First-principles data

ordered PdGe0.5Si0.5(100) surface (space group No. 31), film thickness 3.5 Å by DFT (PBE) => DOS within ~0.2 eV of E_F 0.521 states/eV per atom
FeLaSi(100) surface (space group No. 129), film thickness 10.1 Å by DFT (PBEsol) (remark: doubtful) => mean nearest-neighbor separation 2.445 Å, film thickness measured between the outermost atomic centers 8.637 Å, closest atom–atom distance 2.254 Å
NbTa6C7 (space group No. 166), Si dopant on a C site (Si_C) (site 4 of 4), dopant: Si, 14.3% by DFT (r2SCAN) => length of lattice vector a 3.149 Å, cell parameter along the c axis 58.77 Å, mean distance between the dopant and its 6 nearest neighbours 2.803 Å, volumetric strain based on volume per atom 7.629 %
In3PAs2(100) surface (space group No. 44), film thickness 6.4 Å by DFT (PBEsol) => EA 4.60 eV
MgNiF4 (space group Cmmm), (100) surface, 13.2 Å film by DFT (PBEsol) => maximum spin magnetic moment on a single atom 1.727 μB
ordered In0.5Ga0.5Se (space group No. 160), atomically thin sheet, 4-layer by HSE06@PBE (remark: doubtful) => ionization energy 5.86 eV
Al6Zr10O (space group No. 162), neutral Al self-interstitial (Al_i), pure-element reservoirs, 34-atom supercell by PET-MAD-S 1.6 (machine-learned potential) => formation enthalpy 1.18 eV
PbSnO2 (space group P4mm), sheet, 1 layer by DFT (r2SCAN) (remark: doubtful) => ionization energy 5.98 eV
Zn4CdS3Se2 (space group Cm) by Stillinger-Weber (force field) => Hill shear modulus 34.85 GPa, isotropic Young's modulus in the Voigt–Reuss–Hill (VRH) scheme 90.89 GPa, maximum phonon frequency at Γ (simulation cell) 450.9 cm-1, energy relative to the composition-weighted average of Cd5S3Se2 and Zn5S3Se2 in their Cm forms 10.68 meV/atom
GaAl2In3N6 (space group No. 8) by HSE06@PBE => computed bandgap 2.06 eV
ordered TiNiGe0.5Si0.5(100) surface (space group No. 31), film thickness 7.3 Å by DFT (PBE) => work function φ 4.14 eV
Ta2YLaO8 (space group No. 3) by DFT (PBE) => length of lattice vector a 5.242 Å, unit-cell parameter b 5.671 Å, cell parameter along the c axis 5.427 Å, β (conventional cell) 96.59 deg
CuAu-ordered GaSb0.5As0.5 (space group No. 115), Ge dopant on an As site (Ge_As), substituted fraction x = 1/8 by DFT (PBE) (remark: doubtful: the cell isn't fully relaxed) => computed occupied-unoccupied gap 0.000 eV
SnPdNiAu(11-20) surface (space group No. 156), film thickness 8.0 Å by DFT (PBEsol) => γ_surf 1.18 J/m2
SnSi2CGe2(100) surface (space group No. 119), film thickness 3.7 Å by DFT (PBEsol) => mean nearest-neighbor separation 2.159 Å, film thickness measured between the outermost atomic centers 4.038 Å, closest atom–atom distance 1.809 Å
PdNiSi2 (space group P21/m), (001) surface, 11.7 Å film by DFT (PBE) => DOS within ~0.2 eV of E_F 0.409 states/eV per atom